Relaxed structures from a DFT study of NH3 adsorbed on Mo(110) precovered with 1.1 PhMe per nm²

They can include metastable forms and reference structures, such as a clean host or a free molecule. Learned potentials proposed many of the starting structures, and made any amorphous part.

A slab (C14H19Mo100N), relaxed in rev-vdW-DF2 with the first 50 atoms held:
134
Lattice="13.6343 0 0 -4.5448 12.8545 0 0 0 25" pbc="T T F"
Mo 0 0 6
Mo 2.727 0 6
Mo 5.454 0 6
Mo 8.181 0 6
Mo 10.907 0 6
Mo -0.909 2.571 6
Mo 1.818 2.571 6
Mo 4.545 2.571 6
Mo 7.272 2.571 6
Mo 9.998 2.571 6
Mo -1.818 5.142 6
Mo 0.909 5.142 6
Mo 3.636 5.142 6
Mo 6.363 5.142 6
Mo 9.089 5.142 6
Mo -2.727 7.713 6
Mo 0 7.713 6
Mo 2.727 7.713 6
Mo 5.454 7.713 6
Mo 8.181 7.713 6
Mo -3.636 10.284 6
Mo -0.909 10.284 6
Mo 1.818 10.284 6
Mo 4.545 10.284 6
Mo 7.272 10.284 6
Mo 0.909 1.286 8.226
Mo 3.636 1.286 8.226
Mo 6.363 1.286 8.226
Mo 9.089 1.286 8.226
Mo 11.816 1.286 8.226
Mo 0 3.856 8.226
Mo 2.727 3.856 8.226
Mo 5.454 3.856 8.226
Mo 8.181 3.856 8.226
Mo 10.907 3.856 8.226
Mo -0.909 6.427 8.226
Mo 1.818 6.427 8.226
Mo 4.545 6.427 8.226
Mo 7.272 6.427 8.226
Mo 9.999 6.427 8.226
Mo -1.818 8.998 8.226
Mo 0.909 8.998 8.226
Mo 3.636 8.998 8.226
Mo 6.363 8.998 8.226
Mo 9.089 8.998 8.226
Mo -2.727 11.569 8.226
Mo 0 11.569 8.226
Mo 2.727 11.569 8.226
Mo 5.454 11.569 8.226
Mo 8.181 11.569 8.226
Mo 5.45 -0.001 10.443
Mo 13.616 0.002 10.446
Mo -0.907 2.567 10.435
Mo 7.272 2.57 10.45
Mo 0.909 5.142 10.433
Mo 6.369 5.137 10.444
Mo 9.083 5.147 10.444
Mo 2.726 7.717 10.436
Mo -3.632 10.285 10.443
Mo 1.836 10.281 10.446
Mo 4.547 10.288 10.44
Mo 6.362 12.849 10.44
Mo 2.708 0.012 10.458
Mo 1.812 2.592 10.458
Mo 4.552 2.565 10.45
Mo 10.008 2.568 10.468
Mo -1.81 5.143 10.476
Mo 3.628 5.141 10.476
Mo 0.006 7.691 10.459
Mo 5.445 7.716 10.468
Mo 8.18 7.714 10.45
Mo 10.901 7.719 10.45
Mo -0.89 10.272 10.459
Mo 7.259 10.292 10.479
Mo 3.648 12.846 10.477
Mo 3.672 1.266 12.585
Mo 6.366 1.29 12.611
Mo 9.068 1.307 12.572
Mo 2.756 3.812 12.581
Mo 5.467 3.849 12.607
Mo 8.177 3.857 12.606
Mo 10.856 3.911 12.607
Mo 4.595 6.37 12.606
Mo 7.274 6.429 12.606
Mo 9.986 6.434 12.607
Mo -0.939 6.47 12.582
Mo -1.854 9.018 12.586
Mo 6.382 8.983 12.58
Mo 9.09 8.993 12.61
Mo -2.718 11.555 12.584
Mo -0.009 11.582 12.585
Mo 2.693 11.579 12.57
Mo 8.212 11.559 12.573
Mo 0.932 1.26 12.74
Mo 11.839 1.301 12.673
Mo 0.001 3.844 12.661
Mo 1.818 6.439 12.663
Mo 0.888 9.022 12.742
Mo 3.616 8.984 12.672
Mo 5.457 11.569 12.678
C 12.1 3.115 14.599
C 3.341 7.147 14.595
C 13.09 0.854 14.83
C 11.917 1.686 14.85
C 0.921 2.857 14.785
C -0.23 3.723 14.84
C 2.034 6.549 14.842
C 0.889 7.422 14.784
C 3.535 8.576 14.845
C 2.367 9.417 14.832
C 0.814 1.399 14.914
H 11.227 3.753 14.868
H 4.211 6.505 14.866
C 1.005 8.88 14.916
N 5.374 11.637 14.983
H 1.884 3.275 15.117
H -0.077 7.01 15.114
H 2.473 10.448 15.195
H 8.451 12.673 15.186
H -0.165 4.693 15.337
H 1.962 5.579 15.338
H 4.63 12.282 15.275
H 11.013 1.363 15.371
H 4.432 8.878 15.392
H 5.175 10.714 15.378
H 6.257 11.966 15.386
H 2.846 1.027 15.578
H -1.024 9.266 15.578
H 0.034 10.692 15.607
H -2.746 12.447 15.602
C 1.82 0.68 15.785
C 0.004 9.605 15.787
H 1.606 0.856 16.857
H 0.216 9.425 16.859

A slab (C14H19Mo100N), relaxed in rev-vdW-DF2 with the first 50 atoms held:
134
Lattice="13.6343 0 0 -4.5448 12.8545 0 0 0 25" pbc="T T F"
Mo 0 0 6
Mo 2.727 0 6
Mo 5.454 0 6
Mo 8.181 0 6
Mo 10.907 0 6
Mo -0.909 2.571 6
Mo 1.818 2.571 6
Mo 4.545 2.571 6
Mo 7.272 2.571 6
Mo 9.998 2.571 6
Mo -1.818 5.142 6
Mo 0.909 5.142 6
Mo 3.636 5.142 6
Mo 6.363 5.142 6
Mo 9.089 5.142 6
Mo -2.727 7.713 6
Mo 0 7.713 6
Mo 2.727 7.713 6
Mo 5.454 7.713 6
Mo 8.181 7.713 6
Mo -3.636 10.284 6
Mo -0.909 10.284 6
Mo 1.818 10.284 6
Mo 4.545 10.284 6
Mo 7.272 10.284 6
Mo 0.909 1.286 8.226
Mo 3.636 1.286 8.226
Mo 6.363 1.286 8.226
Mo 9.089 1.286 8.226
Mo 11.816 1.286 8.226
Mo 0 3.856 8.226
Mo 2.727 3.856 8.226
Mo 5.454 3.856 8.226
Mo 8.181 3.856 8.226
Mo 10.907 3.856 8.226
Mo -0.909 6.427 8.226
Mo 1.818 6.427 8.226
Mo 4.545 6.427 8.226
Mo 7.272 6.427 8.226
Mo 9.999 6.427 8.226
Mo -1.818 8.998 8.226
Mo 0.909 8.998 8.226
Mo 3.636 8.998 8.226
Mo 6.363 8.998 8.226
Mo 9.089 8.998 8.226
Mo -2.727 11.569 8.226
Mo 0 11.569 8.226
Mo 2.727 11.569 8.226
Mo 5.454 11.569 8.226
Mo 8.181 11.569 8.226
Mo 4.546 2.568 10.45
Mo 12.723 2.567 10.439
Mo 0.91 5.143 10.431
Mo 6.364 5.14 10.443
Mo 9.087 5.146 10.443
Mo 2.726 7.715 10.437
Mo -3.63 10.287 10.444
Mo 4.55 10.296 10.448
Mo 6.356 12.844 10.448
Mo 0.903 12.85 10.446
Mo 2.708 0.014 10.458
Mo 8.178 0.004 10.465
Mo 13.615 0.002 10.451
Mo 1.81 2.591 10.456
Mo 7.257 2.583 10.458
Mo 10.006 2.564 10.465
Mo -1.808 5.141 10.476
Mo 3.64 5.132 10.483
Mo 0.006 7.692 10.455
Mo 5.446 7.718 10.468
Mo 8.178 7.709 10.454
Mo 10.902 7.718 10.451
Mo -0.888 10.27 10.459
Mo 1.838 10.281 10.45
Mo 7.278 10.279 10.471
Mo 3.657 1.258 12.584
Mo 6.361 1.268 12.58
Mo 9.065 1.285 12.587
Mo 2.755 3.809 12.575
Mo 8.194 3.861 12.576
Mo 10.856 3.899 12.611
Mo 4.608 6.392 12.602
Mo 7.288 6.444 12.596
Mo 9.992 6.433 12.606
Mo -0.938 6.464 12.583
Mo -1.85 9.015 12.584
Mo 6.383 9.001 12.587
Mo 9.093 8.993 12.614
Mo -2.718 11.55 12.584
Mo -0.012 11.582 12.582
Mo 2.706 11.576 12.591
Mo 5.452 11.57 12.576
Mo 8.201 11.559 12.585
Mo 0.929 1.264 12.741
Mo 11.827 1.292 12.684
Mo 0.002 3.84 12.657
Mo 5.455 3.863 12.737
Mo 1.815 6.446 12.654
Mo 0.884 9.02 12.743
Mo 3.623 8.992 12.685
C 12.06 3.066 14.616
C 3.396 7.243 14.61
C 13.081 0.819 14.836
C 0.885 2.843 14.794
C -0.275 3.693 14.84
C 2.099 6.606 14.833
C 0.935 7.453 14.797
C 2.367 9.483 14.827
C 0.798 1.382 14.917
C 11.903 1.639 14.868
H 11.179 3.694 14.882
H 4.286 6.625 14.869
C 3.55 8.669 14.868
C 1.019 8.913 14.918
N 5.684 3.744 15.028
H 1.839 3.276 15.13
H -0.016 7.019 15.139
H 2.462 10.522 15.171
H 8.437 12.636 15.182
H 10.989 1.26 15.331
H 6.278 2.945 15.278
H -0.22 4.667 15.331
H 2.047 5.636 15.335
H 4.461 9.05 15.333
H 6.126 4.596 15.389
H 4.775 3.618 15.486
H 2.837 1.024 15.568
H -1.019 9.254 15.583
H 0.004 10.706 15.593
H -2.746 12.441 15.611
C 1.813 0.675 15.787
C 0.002 9.62 15.784
H 1.604 0.855 16.86
H 0.222 9.458 16.858

A slab (C14H19Mo100N), relaxed in rev-vdW-DF2 with the first 50 atoms held:
134
Lattice="13.6343 0 0 -4.5448 12.8545 0 0 0 25" pbc="T T F"
Mo 0 0 6
Mo 2.727 0 6
Mo 5.454 0 6
Mo 8.181 0 6
Mo 10.907 0 6
Mo -0.909 2.571 6
Mo 1.818 2.571 6
Mo 4.545 2.571 6
Mo 7.272 2.571 6
Mo 9.998 2.571 6
Mo -1.818 5.142 6
Mo 0.909 5.142 6
Mo 3.636 5.142 6
Mo 6.363 5.142 6
Mo 9.089 5.142 6
Mo -2.727 7.713 6
Mo 0 7.713 6
Mo 2.727 7.713 6
Mo 5.454 7.713 6
Mo 8.181 7.713 6
Mo -3.636 10.284 6
Mo -0.909 10.284 6
Mo 1.818 10.284 6
Mo 4.545 10.284 6
Mo 7.272 10.284 6
Mo 0.909 1.286 8.226
Mo 3.636 1.286 8.226
Mo 6.363 1.286 8.226
Mo 9.089 1.286 8.226
Mo 11.816 1.286 8.226
Mo 0 3.856 8.226
Mo 2.727 3.856 8.226
Mo 5.454 3.856 8.226
Mo 8.181 3.856 8.226
Mo 10.907 3.856 8.226
Mo -0.909 6.427 8.226
Mo 1.818 6.427 8.226
Mo 4.545 6.427 8.226
Mo 7.272 6.427 8.226
Mo 9.999 6.427 8.226
Mo -1.818 8.998 8.226
Mo 0.909 8.998 8.226
Mo 3.636 8.998 8.226
Mo 6.363 8.998 8.226
Mo 9.089 8.998 8.226
Mo -2.727 11.569 8.226
Mo 0 11.569 8.226
Mo 2.727 11.569 8.226
Mo 5.454 11.569 8.226
Mo 8.181 11.569 8.226
Mo 2.727 0.002 10.444
Mo 1.819 2.571 10.446
Mo 7.268 2.559 10.449
Mo 3.644 5.143 10.448
Mo 9.099 5.14 10.441
Mo -2.717 7.719 10.449
Mo 1.822 10.281 10.44
Mo 7.272 10.276 10.446
Mo 8.2 0.006 10.454
Mo 4.544 2.573 10.454
Mo 9.982 2.568 10.46
Mo 12.71 2.579 10.463
Mo 0.922 5.14 10.463
Mo 6.38 5.138 10.457
Mo -1.819 5.154 10.459
Mo 0 7.696 10.452
Mo 2.71 7.715 10.456
Mo 5.434 7.727 10.452
Mo 8.192 7.704 10.459
Mo -3.634 10.28 10.455
Mo -0.912 10.283 10.479
Mo 4.536 10.298 10.456
Mo -4.526 12.843 10.453
Mo 0.921 12.849 10.47
Mo 6.369 12.847 10.46
Mo 0.924 1.297 12.575
Mo 3.637 1.299 12.593
Mo 6.358 1.295 12.569
Mo 9.108 1.273 12.587
Mo 11.852 1.252 12.584
Mo 0.038 3.841 12.587
Mo 2.735 3.844 12.611
Mo 5.439 3.856 12.592
Mo -0.888 6.412 12.573
Mo 1.848 6.406 12.596
Mo 4.563 6.397 12.579
Mo 7.227 6.452 12.605
Mo -1.844 8.996 12.572
Mo 6.399 8.991 12.583
Mo 9.082 8.996 12.587
Mo 5.48 11.549 12.595
Mo -0.057 11.616 12.606
Mo 8.175 11.563 12.579
Mo 10.949 3.828 12.738
Mo 8.188 3.863 12.686
Mo 10.009 6.403 12.68
Mo 0.92 8.998 12.685
Mo 3.672 8.973 12.735
Mo -2.714 11.566 12.733
Mo 2.736 11.555 12.683
C 8.379 5.563 14.591
C 1.136 10.74 14.575
C 9.399 3.332 14.811
C 2.15 8.508 14.825
H 0.254 11.374 14.837
C 10.723 3.929 14.926
C 8.193 4.129 14.866
C 10.831 5.373 14.896
H 7.495 6.19 14.86
C 9.669 6.204 14.868
C 3.474 9.105 14.923
C 0.944 9.305 14.858
C 3.584 10.55 14.887
C 2.421 11.38 14.869
N -2.961 11.759 15.019
H 9.316 2.286 15.144
H -1.857 5.807 15.238
H 2.066 7.468 15.169
H 4.53 10.986 15.228
H -3.827 12.269 15.23
H 9.696 7.193 15.328
H 2.447 12.37 15.33
H 11.524 3.351 15.39
H 6.093 4.18 15.406
H 4.276 8.529 15.389
H -1.165 9.301 15.363
H -2.177 12.287 15.42
H -3.016 10.84 15.47
H 6.868 2.59 15.615
C 7.028 3.676 15.71
H -0.326 7.766 15.687
C -0.214 8.861 15.717
H 7.205 3.909 16.778
H -0.065 9.165 16.772

A slab (C14H19Mo100N), relaxed in rev-vdW-DF2 with the first 50 atoms held:
134
Lattice="13.6343 0 0 -4.5448 12.8545 0 0 0 25" pbc="T T F"
Mo 0 0 6
Mo 2.727 0 6
Mo 5.454 0 6
Mo 8.181 0 6
Mo 10.907 0 6
Mo -0.909 2.571 6
Mo 1.818 2.571 6
Mo 4.545 2.571 6
Mo 7.272 2.571 6
Mo 9.998 2.571 6
Mo -1.818 5.142 6
Mo 0.909 5.142 6
Mo 3.636 5.142 6
Mo 6.363 5.142 6
Mo 9.089 5.142 6
Mo -2.727 7.713 6
Mo 0 7.713 6
Mo 2.727 7.713 6
Mo 5.454 7.713 6
Mo 8.181 7.713 6
Mo -3.636 10.284 6
Mo -0.909 10.284 6
Mo 1.818 10.284 6
Mo 4.545 10.284 6
Mo 7.272 10.284 6
Mo 0.909 1.286 8.226
Mo 3.636 1.286 8.226
Mo 6.363 1.286 8.226
Mo 9.089 1.286 8.226
Mo 11.816 1.286 8.226
Mo 0 3.856 8.226
Mo 2.727 3.856 8.226
Mo 5.454 3.856 8.226
Mo 8.181 3.856 8.226
Mo 10.907 3.856 8.226
Mo -0.909 6.427 8.226
Mo 1.818 6.427 8.226
Mo 4.545 6.427 8.226
Mo 7.272 6.427 8.226
Mo 9.999 6.427 8.226
Mo -1.818 8.998 8.226
Mo 0.909 8.998 8.226
Mo 3.636 8.998 8.226
Mo 6.363 8.998 8.226
Mo 9.089 8.998 8.226
Mo -2.727 11.569 8.226
Mo 0 11.569 8.226
Mo 2.727 11.569 8.226
Mo 5.454 11.569 8.226
Mo 8.181 11.569 8.226
Mo 2.731 0.004 10.441
Mo 8.171 0 10.442
Mo 1.815 2.568 10.448
Mo 9.998 2.581 10.443
Mo 3.636 5.142 10.446
Mo 2.731 7.716 10.448
Mo 8.18 7.706 10.442
Mo -3.626 10.285 10.442
Mo 1.811 10.278 10.442
Mo 10.889 0.008 10.455
Mo 4.542 2.567 10.472
Mo 7.287 2.57 10.459
Mo 12.722 2.561 10.451
Mo -1.815 5.142 10.457
Mo 0.928 5.129 10.456
Mo 6.362 5.145 10.457
Mo 9.091 5.141 10.475
Mo -0.016 7.725 10.466
Mo 5.455 7.718 10.452
Mo 10.891 7.712 10.46
Mo -0.916 10.303 10.467
Mo 4.538 10.293 10.461
Mo 7.289 10.276 10.453
Mo -4.536 12.848 10.461
Mo 0.918 12.835 10.467
Mo 0.903 1.289 12.588
Mo 3.597 1.299 12.559
Mo 11.835 1.295 12.585
Mo 0 3.853 12.578
Mo 5.43 3.894 12.575
Mo 8.167 3.869 12.599
Mo 10.919 3.857 12.581
Mo -0.877 6.394 12.591
Mo 1.833 6.426 12.578
Mo 4.54 6.432 12.598
Mo 7.26 6.428 12.575
Mo 10.015 6.415 12.6
Mo 0.939 8.982 12.575
Mo 3.638 8.983 12.585
Mo 6.341 8.987 12.59
Mo 5.502 11.537 12.599
Mo 0.001 11.57 12.578
Mo 8.13 11.6 12.602
Mo 6.32 1.31 12.737
Mo 9.084 1.284 12.685
Mo 2.724 3.866 12.742
Mo -1.778 8.974 12.735
Mo 9.092 8.999 12.682
Mo -2.728 11.548 12.69
Mo 2.732 11.583 12.693
C 9.271 10.685 14.588
C 4.356 12.433 14.59
C 7.894 1.817 14.808
C 10.281 8.447 14.798
C 9.095 1.013 14.862
C 6.569 1.221 14.929
C -2.028 9.042 14.925
C 9.079 9.251 14.86
C -1.919 10.483 14.915
C -3.075 11.321 14.876
H 8.387 11.314 14.853
C 3.069 11.797 14.879
H 5.241 11.804 14.853
C 1.913 12.635 14.915
N 2.615 3.967 15.034
H 7.983 2.861 15.145
H 10.192 7.402 15.13
H 1.782 4.492 15.324
H 3.037 10.806 15.336
H -0.977 10.911 15.271
H 0.97 12.206 15.268
H -3.047 12.309 15.341
H 11.197 0.96 15.391
H 5.775 1.806 15.397
H 2.559 3.026 15.435
H 3.444 4.444 15.402
H -1.232 8.457 15.39
H 6.977 9.301 15.393
H 10.42 2.547 15.622
H 7.754 7.713 15.614
C 10.262 1.46 15.706
C 7.913 8.8 15.703
H 10.091 1.214 16.772
H 8.085 9.041 16.77
